Computed values

formula  symmetry  system  functional  remark  result  experimental value
Sn$_{4}$HfMg$_{3}$I$_{18}$  P3, trigonal  -  HSE06  -  calculated band gap with spin-orbit coupling 2.15 eV; density 4.29 g/cm³; energy above competing phases 36 meV/atom  -
niobium pentoxide (Nb$_{2}$O$_{5}$)  P4$_{1}$2$_{1}$2, tetragonal  -  HSE06  -  calculated band gap 3.63 eV  Nb2O5 (phase not stated): band gap 3.4 eV (approximate)
TiWO5  C2/m  -  r²SCAN+rVV10  -  volume 11.8 Å³ per atom  -
NiTi$_{3}$Si$_{3}$  C2/m, monoclinic  -  r2SCAN  -  bulk modulus 165 GPa  -
Sc3AlO6  R-3  (21-34) surface  G0W0@r²SCAN, with the vacuum from r²SCAN  -  ionisation energy by G0W0 at the most stable face 7.57 eV; electron affinity by G0W0 at the most stable face 0.31 eV  -
SrHfF6  Fm-3m  -  HSE06  -  calculated band gap 9.28 eV  -
Ga2AlS4  P63/mmc  -  r²SCAN+rVV10  -  shear modulus 24 GPa; Young's modulus 60 GPa  -
NiRh3  I4/mmm  -  r2SCAN  -  volume 13.1 Å³ per atom  -
Y3O3(OH)Se  R-3m  -  optB86b-vdW  -  volume 14.6 Å³ per atom  -
Sn$_{2}$Ga$_{4}$Zn$_{5}$Mg$_{4}$O$_{18}$F$_{2}$  I$\bar{4}$, tetragonal  -  r2SCAN  -  density 5.50 g/cm³; cohesive energy 4.63 eV/atom  -
SnMgK$_{2}$O$_{4}$  Pc, monoclinic  -  HSE06  -  volume 17.6 Å³ per atom  -
Ni$_{2}$Li$_{2}$B  Immm, orthorhombic  -  r2SCAN  -  bulk modulus 87 GPa  -
Bi$_{2}$Ca$_{7}$S$_{10}$  P1, triclinic  -  r2SCAN  -  volume 24.6 Å³ per atom  -
KAg3Zn2Cl8  P-43m  -  r2SCAN  -  calculated least direct gap 2.69 eV  -
sodium hafnate (Na$_{2}$HfO$_{3}$)  C2/m, monoclinic  -  r²SCAN+rVV10  -  shear modulus 65 GPa; Young's modulus 160 GPa  -
Bi$_{6}$NiY$_{5}$La$_{2}$SrS$_{2}$  P6$_{3}$mc, hexagonal  -  r²SCAN+rVV10  with spin-orbit coupling  energy above competing phases 54 meV/atom  -
HgPt$_{6}$Pd$_{2}$BaSi$_{8}$  P1, triclinic  -  PBEsol  -  energy of formation -0.70 eV per atom  -
Be7H4Te5  P1  -  r²SCANh  -  energy of formation -0.34 eV per atom  -
(311) Ba$_{2}$Si$_{2}$Te surface  Fd$\bar{3}$m, cubic  -  r2SCAN  -  surface energy 0.23 J/m²  -
PbZnB$_{2}$O$_{6}$  P2/c, monoclinic  -  r²SCAN+rVV10  -  shear modulus 65 GPa; Young's modulus 172 GPa  -
ScK$_{2}$SbSe$_{4}$  R$\bar{3}$m, rhombohedral  -  HSE06  -  calculated band gap 1.49 eV  -
GeSi$_{7}$C$_{8}$  P3m1, trigonal  -  HSE06  -  calculated band gap 3.17 eV  -
Ga12SbAs4P7  Cm  -  r²SCAN+rVV10  -  shear modulus 51 GPa; Young's modulus 126 GPa  -
hafnium titanate (HfTiO$_{4}$)  P$\bar{1}$, triclinic  H interstitial  derived from the study of a defect (r²SCAN, against HSE06's band edges), and from the study of self-trapping (r²SCAN, with the carrier's self-interaction removed)  -  cost of replacing a hole by a proton -1.76 eV  -
SmLiS$_{2}$  C2/m, monoclinic  -  r²SCAN+rVV10  -  bulk modulus 56 GPa  -
(010) In$_{3}$La$_{7}$O$_{2}$ surface  Cmmm, orthorhombic  -  RPBE  -  adsorption energy of whole N2 in RPBE -0.52 eV  -
HgMn3O7  P-1  -  r²SCAN+U  the magnetic order is undecided  largest atomic moment 2.64 μB; magnetisation 0.79 T; lead of parallel spins over the best other order 0.0 meV per magnetic atom  -
LaC$_{9}$  Amm2, orthorhombic  -  r²SCAN+rVV10  -  density 3.69 g/cm³; energy above competing phases 30 meV/atom; cohesive energy 7.45 eV/atom; states at Fermi level 0.21 per eV per atom  -
Nb$_{6}$Ba$_{3}$Si$_{4}$O$_{26}$  P31m, trigonal  -  r2SCAN  -  bulk modulus 93 GPa  -
Pt$_{7}$Re  Fm$\bar{3}$m, cubic  -  r2SCAN  -  calculated band gap 0.00 eV  -
Sn$_{15}$AcLaBa$_{15}$O$_{48}$  P1, triclinic  nonmagnetic calculation  B3LYP  -  energy of formation -2.35 eV per atom  -
LiMg3IrPtGa2  P-3m1  -  r²SCAN+rVV10  -  net moment 0.00 μB per atom  -